First-principles data

| Crystal | System | Method | Remark | Transition-state energy relative to the isolated neutral site and gas-phase HCl [eV] |
|---|---|---|---|---|
| a regular As-As bond near the interface of Al2O3 on As-terminated In0.5Ga0.5As(001) | 1.2 Å into the In0.5Ga0.5As from interface 1, the upper As-terminated (001) face of In0.5Ga0.5As against Al2O3, total charge 0, reaction: among the atoms of As-As + HCl, a step that breaks As-As and As-H and forms As-As and As-H | HSE06 | one path at one site in one model; a more direct path may be much lower; not checked against measurements | 1.06 |